DFT results

| compound | symmetry | functional | calculated difference between the minimum direct gap and the fundamental gap with the TASK functional [eV] |
|---|---|---|---|
| In2TeSe4 | C2/m | TASK | 0.36 |
| hexagonal CsZnF3 | P63/mmc | TASK | 0.00 |
| orthorhombic AlTi2O4N | Cmcm | TASK | 0.00 |
| tetragonal GeB4Se4 | I-4 | TASK | 1.08 |